Calculated properties

When the (010) surface of Ti2CrCN2 [Immm] (8.3 Å film) is calculated with DFT (PBEsol), the work function φ is 3.74 eV.

We ran r2SCAN meta-GGA on the (010) surface of Ca2AgGaN [P21/m] (5.4 Å film) and found that its work function φ is 2.88 eV.

When the (001) surface of YPo [Fm-3m] (9.4 Å film) is calculated with DFT-LDA (remark: doubtful), the work function φ is 3.27 eV.

When a (100) thin film of Rh5Ge3 (with a thickness of about 14 Å) is calculated with DFT (PBEsol), the work function φ is 4.58 eV.

We ran r2SCAN meta-GGA on the (100) surface plane of InPt2Mg [I4/mmm, tetragonal] (4.2 Å thick) and found that its work function φ is 4.02 eV.

When a (100) thin film of CuYbSb2 (with a thickness of about 13 Å) is calculated with DFT-LDA, the work function φ is 4.09 eV.

When the (10-10) surface plane of La2Sr [P-3m1, trigonal] (13.1 Å thick) is calculated with HSE12s, the work function φ is 2.73 eV.

We ran r2SCAN meta-GGA on a (110) thin film of Zn2Ni3La (ca. 12 Å thick, in the ordered crystal's own setting) and found that its work function φ is 3.56 eV.

When the (101) surface plane of Ta2Ge [I4/mcm, tetragonal] (6.0 Å thick) is calculated with r2SCAN meta-GGA, the work function φ is 3.97 eV.

We ran r2SCAN meta-GGA on the (100) surface plane of dicalcium cuprate [Immm, orthorhombic] (4.8 Å thick) and found that its work function φ is 3.56 eV.

When the (110) surface plane of AlCo2W [P4/mmm, tetragonal] (7.6 Å thick) is calculated with DFT (PBEsol), the work function φ is 4.84 eV.

We ran DFT (PBEsol) on the (110) surface plane of BiAgMg [F-43m, cubic] (16.4 Å thick) and found that its work function φ is 4.11 eV.

When the (101) surface plane of Ir2WTi3 [P4/mmm, tetragonal] (8.8 Å thick) is calculated with r²SCAN+rVV10, the work function φ is 4.26 eV.

When a (100) thin film of In5Hf2 (with a thickness of about 10 Å) is calculated with r2SCAN meta-GGA, the work function φ is 3.83 eV.

When a (001) thin film of Zn2Cu2Au2Pd (about 12 Å thick, orientation given in the ordered crystal's axes, with indium in place of the outermost gold) is calculated with HSE06 hybrid DFT, the work function φ is 4.21 eV.

When the (11-20) surface of Mg6Pd2Zn [P-3m1] (9.2 Å film) is calculated with TM, the work function φ is 3.90 eV.

We ran DFT-LDA on the (100) surface of Sr6InAl [I4/mmm] (14.3 Å film) and found that its work function φ is 1.81 eV.

We ran rVV10 on the (100) surface plane of PtPdGe [I-4m2, tetragonal] (6.0 Å thick) (remark: doubtful: the k-mesh, or the interpolation on it, may be too coarse) and found that its work function φ is 4.86 eV.

We ran DFT (PBEsol) on the (010) surface of Ta2NbW3 [Cmmm] (6.8 Å film) and found that its work function φ is 4.80 eV.

We ran r2SCAN meta-GGA on a (010) thin film of SnZn5Sc6 (slab thickness ca. 7 Å, Miller indices {110} referred to the underlying cubic lattice) and found that its work function φ is 3.86 eV.

We ran mBEEF on the (11-20) surface of BaMgAu2Al2 [P-3m1] (9.0 Å film) and found that its work function φ is 3.63 eV.

We ran HISS on the (10-10) surface plane of Al4NiPt2 [R-3m, rhombohedral] (4.8 Å thick) and found that its work function φ is 4.48 eV.

We ran DFT (PBEsol) on the (101) surface plane of Hf4SiP [P4/mcc, tetragonal] (8.1 Å thick) and found that its work function φ is 3.50 eV.

We ran r2SCAN meta-GGA on a (100) thin film of RuTi2Si2 (ca. 9 Å thick, in the ordered crystal's own setting) and found that its work function φ is 4.33 eV.